Calculated properties

## Zr4CuO2 (#166)
DFT-r2SCAN results
B_0: 162 GPa

## Zr5Te6 (#164)
r²SCAN+rVV10 results
ρ: 7.14 g cm⁻³
energy relative to competing phases: 21 meV per atom
cohesive energy per atom: 5.14 eV atom⁻¹
DOS(E_F): 0.48 per eV per atom

## LuY7Ni4F32 (#8)
r²SCAN+U results
enthalpy of formation: -3.85 eV atom⁻¹

## LuB12 (#225), (110)-oriented surface
r²SCAN+rVV10 results
surface energy σ: 2.93 J/m2

## Zr3N (#167), compare: mixture
DFT (LDA) results
LDA equilibrium volume: 17.26 A^3/atom
LDA formation energy: -1.108 eV atom⁻¹

## ScV2O6 (#7)
r²SCAN+U results
enthalpy of formation: -2.77 eV atom⁻¹

## AlB2-type BaGa2, (11-22)-oriented surface
DFT-r2SCAN results
work function Φ: 2.96 eV

## CdZn2O3 (Cmc21), (010) surface
DFT-r2SCAN results
ionization energy: 5.77 eV

## Sr16Ru15O48 (#2)
DFT-r2SCAN results
G: 78 GPa
modulus of elasticity: 203 GPa

## La3ScO6 (#206)
DFT-r2SCAN results
r2SCAN electronic dielectric constant: 4.15

## Lu17Al6WO36 (#1)
PBE0 results
remark: the magnetic order is undecided
total magnetic moment per atom: 0.05 μ_B/atom

## DyPt2Si2 (#129)
DFT-r2SCAN results
remark: 4f moments left out
total magnetic moment per atom: 0.00 μ_B/atom

## SiAs4Se8 (#5)
HSE06+D3 results
total magnetic moment per atom: 0.00 μ_B/atom

## Ag2MgGeO4 (#82), Li_i
the study of a defect (r²SCAN, against HSE06's band edges) results
defect formation energy E_f (E_F at midgap, most favorable chemical potentials): 0.92 eV
midgap interstitial formation energy E_form relative to the elemental phase: -2.53 eV

## Zn3BeSe4 (#121)
DFT-HSE06 results
computed direct gap E_g^dir: 2.98 eV
computed band gap in the presence of spin-orbit coupling: 2.83 eV

## CsNdO2 (#194), (0001)-oriented surface
DFT-r2SCAN results
remark: 4f levels left out
ionization energy: 2.21 eV